Computed values

Q: What does HISS give for a 2D form of Mg2Al2Se3Te2 (space group P-3m1) (1 monolayer)?
A: The theoretical VBM–CBM gap is 3.17 eV.

Q: What does HSE06 hybrid DFT give for Ni-site Ru (Ru_Ni) (site 1 of 2) in alpha-NiMoO4 (substitution level 1/4)?
A: The cell length a is 9.589 Å, the b-axis lattice constant is 8.774 Å, the c lattice constant is 7.705 Å, the doped-site bond distance d_avg, averaged over the 6 nearest neighbours is 2.048 Å and the relative change in volume per atom is 0.300 %.